DFT results

LC-ωPBE-D3(BJ)/SMD//B3LYP-D4 run on aqueous cleavage of the As-O bond of As(OH)2-OAs(OH)2 (a cluster model of the native oxide of a III-V compound of As) by HCl, direct reaction with 1 M pre-associated etchant without forming an adduct, 3 extra explicit solvent waters (remark: this method missed its lab check; the change with temperature is unreliable) finished: per-bond log10 TST rate (rate in s⁻¹) for 1 M preassociated etchant at T = 80 °C = 3.3
r2SCAN-D4/SMD//B3LYP-D4 run on attack of HCl in water that splits the In–N bond of [In(OH)3–NH2]⁻ (an anionic cluster modeling InN in an alkaline environment), route starting with metal binding of the new group, in 1 M pre-associated etchant with 3 extra explicit solvent waters (remark: this method missed its lab check; the change with temperature is unreliable; the metal has fewer neighbors than in many solids, so may react far more easily than its film; the metal may hold too few waters; ωB97M-V's barriers on metals are below measured ones) finished: per-bond log10 TST rate (rate in s⁻¹) for 1 M preassociated etchant at T = 80 °C = 7.1